Calculated properties

According to PET-OMat-S (machine-learned potential), Cd4Se3O in P-43m has a transverse sound velocity v_t of the polycrystalline aggregate of 1.561 km/s and a Θ_D (elastic) of 176.9 K.
At the optB88-vdW level, iron thiogallate in P-42m (remark: not the ground state) shows a magnetization M of 0.57 Bohr magnetons per atom.
According to r2SCAN+D3(BJ), Al2GaP3 in P3m1 has a theoretical E_gap of 1.85 eV.
According to AM05, Sc2AgIn in Fm-3m has a density of states within about 0.2 eV of the Fermi energy of 1.008 states/eV per atom and a ⟨v_F⟩ of 2.244 10⁵ m/s.